Calculated properties

Formula & Case & Theory & Remark & Quadrupole coupling C_Q of ⁶⁷Zn [MHz] \\
\hline
amorphous InGaZnO4 of low density (5.24 g/cm³) & Zn atom (bonded to 4 O at 1.92 to 2.01 Å), defect-free, quenched sample 8 & r2SCAN with semicore states & such values missed their lab check; a learned potential made the glass & 18.9 \\